Computed values

| Crystal | Space group | Case | measured | Theory | Remark | Ionisation energy [eV] |
|---|---|---|---|---|---|---|
| wurtzite InN | P63mc | (11-20) surface, 3.6 Å film | - | HSEsol | - | 6.22 |
| tantalum oxide (Ta2O5) | Cmmm, no. 65 | (110) surface plane, film 7.4 angstroms in thickness | - | DFT (PBE) | - | 6.69 |
| hafnium zirconium oxide (HfZrO4) | Pc, no. 7 | (010) surface plane, film 5.0 angstroms in thickness | - | DFT (PBEsol) | - | 7.24 |
| ZnSiP2(11-20) slab | R3m, no. 160 | film 3.8 angstroms in thickness | - | DFT (PBEsol) | - | 5.87 |
| MgCd3Se2Te2(11-20) slab | P3m1, no. 156 | film 9.0 angstroms in thickness | - | DFT (PBE) | - | 5.57 |
| SnBiSbTe4 | R3m, no. 160 | two-dimensional structure, 1L nanosheet | - | rev-vdW-DF2 | - | 5.21 |
| BiSeI(010) slab | Pnma, no. 62 | film 6.3 angstroms in thickness | BiSeI (Pnma): ionisation energy = 6.3 eV (approximate, BiOI contamination on sample surface) | DFT (PBEsol) | - | 5.39 |
| aluminum oxide (Al2O3) | R-3, no. 148 | (11-20) surface plane, film 9.6 angstroms in thickness | - | DFT (PBE) | - | 7.26 |
| wurtzite GaSb(11-20) slab | - | film 12.9 angstroms in thickness | GaSb (F-43m): ionisation energy = 4.71 eV (photothreshold) | DFT (PBEsol) | - | 4.65 |
| indium gallium aluminum phosphide (InGaAlP3) | Cm, no. 8 | (010) surface plane, film 8.0 angstroms in thickness | - | HSE06@PBE | - | 5.92 |
| cubic LaOF(110) slab | F-43m, no. 216 | film 6.1 angstroms in thickness | - | DFT (PBE) | - | 4.46 |
| SiGe | P-6m2 | (11-20) surface, 7.8 Å film, hydrogen-capped | - | DFT (PBE) | - | 4.75 |
| CuPt-ordered Ga2PAs(11-20) slab | R3m, no. 160 | film 5.9 angstroms in thickness | - | WC | - | 5.20 |
| In2SeS | R3m, no. 160 | two-dimensional structure, 4 layers thick | - | r2SCAN+rVV10 | doubtful | 5.67 |
| barium telluride (BaTe) | - | (110) slab, approximately 10 Å thick, with Pb on the outermost Ba sites | - | WC | - | 5.34 |
| Mg2PCl | P-6m2 | (11-20) surface, 9.0 Å film | - | r2SCAN meta-GGA | - | 5.19 |
| zinc-blende CdSe | F-43m | (110) surface, 6.5 Å film | CdSe (wurtzite, P63mc): ionisation energy = 6.62 eV ((110) face, photothreshold) | DFT (PBE) | - | 5.68 |
| vacancy-ordered double perovskite Cs2PbCl6(111) slab | - | film 6.3 angstroms in thickness | - | DFT (PBE) | - | 6.94 |
| InGa2AsSb2(11-20) slab | P3m1, no. 156 | film 6.6 angstroms in thickness | - | DFT (PBE) | - | 4.78 |
| scandium indium nitride (Sc4InN5) | I4/mmm, no. 139 | (110) surface plane, film 9.0 angstroms in thickness | - | r2SCAN meta-GGA | - | 3.94 |
| SnGeO4(100) slab | Cmmm, no. 65 | film 13.1 angstroms in thickness | - | vdW-DF-cx | - | 7.91 |
| La4N3H3(100) slab | P2/m, no. 10 | film 6.0 angstroms in thickness | - | DFT (PBE) | - | 3.63 |
| AgAlSSe | Cc | (010) surface, 8.2 Å film | - | HSE06 hybrid DFT | - | 6.43 |
| rhodium sulfide (Rh2S3) | R-3c, no. 167 | (0001) surface plane, film 10.6 angstroms in thickness | - | DFT (PBEsol) | - | 5.26 |
| ZrTiO4 | I-4m2 | (100) surface, 7.8 Å film | - | HSEsol | - | 7.89 |
| corundum-type In2O3(0001) slab | R-3c, no. 167 | film 7.3 angstroms in thickness | In2O3 (Ia-3): ionisation energy = 8.15 eV | DFT (PBEsol) | - | 6.81 |
| ZnSiN2(11-20) slab | P3m1, no. 156 | film 10.7 angstroms in thickness | - | HSE06@PBE | - | 6.06 |
| MgGeN2 | P3m1 | (11-20) surface, 8.0 Å film | - | DFT (PBEsol) | - | 4.95 |
| LiO4I | I41/a | sheet, 3 layers | - | PBE+D3(BJ) | - | 8.67 |
| GaAl3N3P(11-20) slab | P3m1, no. 156 | film 8.2 angstroms in thickness | - | DFT (PBEsol) | - | 4.61 |
| zinc-blende AlAs(110) slab | F-43m, no. 216 | film 6.1 angstroms in thickness | AlAs (F-43m): ionisation energy = 6 eV | PBE+D3 | - | 5.41 |
| tin oxide (SnO2) | P3121, no. 152 | (0001) surface plane, film 10.4 angstroms in thickness | SnO2 (P42/mnm): ionisation energy = 7.9 eV (valence band maximum relative to vacuum) | DFT (PBEsol) | - | 7.34 |